{"formula": "TiSiO4", "sg": "P2", "xc": "GGA-PBE", "remark": "doubtful", "mean electron effective mass [electron masses]": 5.60}
{"formula": "GaVC2", "sg": "P3m1", "case": "-1.5% strain applied along the [0001] axis", "xc": "GGA-PBE", "mean electron effective mass [electron masses]": 5.00}